Calculated properties

| formula | symmetry | system | functional | remark | result |
|---|---|---|---|---|---|
| ZrOsAs | P31m | neutral C interstitial, 27-atom cell, from the pure elements | BLYP | doubtful: it includes the strain energy of another functional's geometry | formation energy 1.5 eV |
| NbAu2 | #191 | Sn_Nb, substitution level 1/9 | r²SCAN+SOC | doubtful: it includes the strain energy of another functional's geometry | substitution energy 1.6 eV |
| TaIr8 | I4/mmm | (110) surface, 11.6 Å film | BLYP | - | work function 4.6 eV |
| La3Pd2CuIn3 | #189 | - | PBEsol | - | density of states within about 0.2 eV of the Fermi level 0.680 states/eV per atom; shear modulus (Hill average) 28.89 GPa; Young's modulus (Hill average) 77.35 GPa; elastic constant C11 110.1 GPa; elastic constant C12 46.69 GPa; elastic constant C13 77.65 GPa |
| Co3Pt2NiSi3 | #156 | Ga_Si (next to 7 Co and 1 Pt), substitution level 1/12 | HSE06 | - | density of states within about 0.4 eV of the Fermi level 0.306 states/eV per atom |
| NbNi5 | #216 | neutral v_Ni (6-fold site), periodic cell with 24 atoms | r²SCAN+rVV10 | - | density of states within about 0.4 eV of the Fermi level 1.027 states/eV per atom |
| TlCuZrSe3 | #63 | (110) surface plane, t_film = 7.4 Å | HISS+SOC | - | theoretical smallest direct gap 2.282 eV |
| K2IrO4 | #12 | neutral v_O (next to 1 Ir), periodic cell with 28 atoms | r²SCAN | doubtful: differences from other cells or methods may come from unequal k-meshes, smearings or other settings | largest spin moment on one atom 0.659 μB |
| tellurium trioxide (TeO3) | #12 | 2D sheet, 2-layer stack | r²SCAN+D3(BJ) | - | cleavage energy 0.3 J/m² |
| Cs2Li2TiO4 | P-1 | - | PBEsol+DMFT | - | largest lasting moment of a d shell in the paramagnet 0.035 μB; largest instantaneous moment of a d shell 1.236 μB |
| TaPd | #123 | (110) surface plane, t_film = 9.8 Å | HSE06 | doubtful: it includes the strain energy of another functional's geometry | surface energy 2.5 J/m² |
| PbCd3Se2Te2 | #6 | - | r²SCAN+rVV10 | - | theoretical widest gap near the Fermi level 1.279 eV; theoretical gap between filled and empty levels 1.279 eV |